Zr3Ni2Pd2Sb4 (space group Pm), 121Sb Mössbauer spectrum
functional: r2SCAN meta-GGA
average isomer shift relative to InSb: 1.86 mm/s

ordered Hf0.75Ti0.25Sb0.5As0.5 (space group P3m1), 121Sb Mössbauer spectrum
functional: r2SCAN meta-GGA
average isomer shift relative to InSb: 1.57 mm/s